Calculated properties

According to GGA-PBEsol, rutile-phase TiO2 ((111) film at +1% biaxial strain, space group C2, the ideal rutile cell's axes a ≤ b, single domain at 0 K and fixed strain) (remark: the same calculation in r2SCAN+rVV10 missed its lab check; undoped rutile TiO2 comes out much too soft) has a directionally averaged static relative permittivity εr of 410, a static k value in the film thickness direction of 393, an a-axis static dielectric constant of 225, a b-axis static dielectric constant of 225 and a static relative permittivity along the c axis of 780.

According to LDA, m-phase HfO2 (P21/c) with a cerium content of 6.25% of all cations (clamped to the polar phase's (111) plane at -1% biaxial strain, in its own lowest orientation, one quasi-random Hf30Ce2O64 cell) (remark: not checked against measurements; the monoclinic phase is strongly distorted) has a mean strain-clamped static permittivity, electronic plus ionic of 25.6, an out-of-plane static dielectric constant at constant strain, long axis about 55° and twofold axis about 55° off the film normal, the normal lying in its acute angle of 23.9, a ⟨ε∞⟩ of 5.14, a smallest principal static relative permittivity, strain-clamped of 16.8, an intermediate principal value of the clamped static dielectric tensor of 22.7 and a highest principal static k value at fixed strain of 37.5.

According to GGA-PBEsol, Sr-doped tetragonal (P42/nmc) HfO2 with Sr on 3.12% of cation sites and compensating vacancies on 1.56% of O sites (clamped to the polar phase's (001) plane at -2% biaxial strain, in its own lowest orientation, one quasi-random Hf31SrO63 cell) (remark: the same calculation in r2SCAN+rVV10 missed its lab check; the tetragonal cell is distorted, and is tetragonal only on average; linear only in small fields) has a mean strain-clamped static permittivity, electronic plus ionic of 32.4, a clamped static out-of-plane κ for a fourfold axis lying in the film plane of 41.0, a smallest principal static relative permittivity, strain-clamped of 25.1, an intermediate principal value of the clamped static dielectric tensor of 29.0 and a highest principal static k value at fixed strain of 43.1.

According to LDA, monoclinic P21/c Hf0.5Zr0.5O2 co-doped with Al (6.25%) and Ta (6.25%) on the cation sublattice (clamped to the polar phase's (001) plane at -2% biaxial strain, in its own lowest orientation, one quasi-random Hf14Zr14Al2Ta2O64 cell) (remark: not checked against measurements) has a mean strain-clamped static permittivity, electronic plus ionic of 18.2, a clamped static out-of-plane κ for the long axis along the film normal and the 2-fold axis in the film plane of 15.4, a ⟨ε∞⟩ of 5.17, a smallest principal static relative permittivity, strain-clamped of 15.2, an intermediate principal value of the clamped static dielectric tensor of 19.4 and a highest principal static k value at fixed strain of 20.0.